[SCAN+rVV10] Pt10TiZr in C2/m: mean density of states in a window of roughly ±0.4 eV centred on EF = 0.762 states/eV per atom
[PBEsol] CrIr3 in Pm-3m, point defect Ni_Ir, Ni doping level: 8.33%: mean density of states in a window of roughly ±0.4 eV centred on EF = 0.793 states/eV per atom, degree of spin polarisation around EF = 37.90 %, M_tot per cell = 4.837 Bohr magnetons, largest local magnetic moment (spin contribution) = 1.629 Bohr magnetons
[HSE12s] GaLa2Rh3Si4 in P-4m2, neutral point defect Va_Rh (4-fold site), 30 atoms per supercell: mean density of states in a window of roughly ±0.4 eV centred on EF = 0.369 states/eV per atom
[rev-vdW-DF2] 2H-niobium diselenide, neutral point defect Va_Nb, 24 atoms per supercell: mean density of states in a window of roughly ±0.4 eV centred on EF = 0.628 states/eV per atom
[PBEsol] TaFeCo4 in F-43m, Nb substituting for Ta, 1 in 4: mean density of states in a window of roughly ±0.4 eV centred on EF = 1.275 states/eV per atom, degree of spin polarisation around EF = -53.39 %, M_tot per cell = 25.12 Bohr magnetons, largest local magnetic moment (spin contribution) = 2.608 Bohr magnetons
[r2SCAN] AlCr2Fe in F-43m, neutral point defect Fe_Cr (next to 4 Al and 4 Cr), 32 atoms per supercell (remark: doubtful): mean density of states in a window of roughly ±0.4 eV centred on EF = 0.751 states/eV per atom, degree of spin polarisation around EF = -74.49 %, M_tot per cell = 8.634 Bohr magnetons, largest local magnetic moment (spin contribution) = 3.026 Bohr magnetons
[PBEsol] super-Cmcm indium(III) antimonide, point defect W_In (site 1 of 2), site fraction 1/12 (remark: doubtful: the cells may differ in a second way, such as a distortion that only some of them made, so their differences needn't come from the stated change): mean density of states in a window of roughly ±0.4 eV centred on EF = 0.458 states/eV per atom
[LDA (VWN)] IrNb2Rh in P4/mmm: mean density of states in a window of roughly ±0.4 eV centred on EF = 0.842 states/eV per atom
[HSEsol] CGe2Si5 in P3m1, point defect Ga_Si (site 3 of 5), Ga doping level: 20%: mean density of states in a window of roughly ±0.4 eV centred on EF = 0.119 states/eV per atom
[PBEsol] Fe3Ni in P2/m, point defect Co_Fe (8-fold site), Co doping level: 16.7%: mean density of states in a window of roughly ±0.4 eV centred on EF = 0.986 states/eV per atom, degree of spin polarisation around EF = -39.74 %, M_tot per cell = 15.79 Bohr magnetons, largest local magnetic moment (spin contribution) = 2.585 Bohr magnetons
[HISS] C2PSc6Se3 in P-1, neutral point defect Sc_i, 36 atoms per supercell: mean density of states in a window of roughly ±0.4 eV centred on EF = 0.284 states/eV per atom
[PBEsol] Ir3MoZr4 in I4/mmm, neutral point defect Ir_Zr, 32 atoms per supercell: mean density of states in a window of roughly ±0.4 eV centred on EF = 0.596 states/eV per atom